Computed values

Sn8HgAu (C222) (-0.8% uniaxial strain along [100]) was studied in DFT-PBE, where its mean atomic volume equals 27.2 Å^3/atom.
Within EDIP (force field), wurtzite silicon carbide (+1.5% biaxial strain in the (0001) plane, other dimensions held) is found to have a lowest zone-center optical phonon frequency (negative if imaginary) of 294.9 cm-1.
Within DFT-PBEsol, AlCuAg2 (I-4m2) is found to have a lattice parameter a of 3.854 Å, a cell parameter along the c axis of 7.976 Å, a density of 8.584 g cm⁻³ and a mean nearest-neighbour (NN) spacing of 2.725 Å.
Within DFT-PBEsol, rock-salt hafnium mononitride (Fm-3m) (remark: without LO-TO splitting) is found to have a highest optical phonon frequency at Γ of 510 cm-1.